At the r²SCAN0 level, Cd2Hg4S3Se3 in P3m1 shows a theoretical minimum direct energy gap of 1.199 eV.
According to DFT (LDA), C4H12CdI2N4O4 in Fdd2 has a theoretical minimum direct energy gap of 3.405 eV.
At the evGW0@r²SCAN level, Ca2GeF8 in C2/m (on the lattice of Sr2GeF8) shows a theoretical minimum direct energy gap of 10.36 eV.
At the GW (G0W0 from PBE) level, C14H8Se2 in P2_1/c (at 1.5 GPa) shows a theoretical minimum direct energy gap of 3.937 eV.
At the mTASK level, MgHg2S3 in Cc (-2.4% uniaxial strain along [010]) shows a theoretical minimum direct energy gap of 1.954 eV.
According to vdW-DF-C09, Hf2TiS4Se2 in Cm (-0.5% biaxial strain in the (001) plane) has a theoretical minimum direct energy gap of 0.298 eV.
According to r²SCAN0, Na3InCl6 in R3 has a theoretical minimum direct energy gap of 6.285 eV.
According to hybrid DFT (HSE06), Ag4WO5 in I4/m (+2% biaxial strain in the (001) plane) has a theoretical minimum direct energy gap of 0.997 eV.